Computed values

When an oxygen interstitial adjacent to substitutional indium in Si (charge state +1, Cs symmetry) is calculated with r2SCAN (remark: the structure may be metastable in r2SCAN), the mean O–Si distance over 2 neighbors of the defect O atom in a 64-site cell with one k-point is 1.654 Å and the net μ_spin is 0 μB.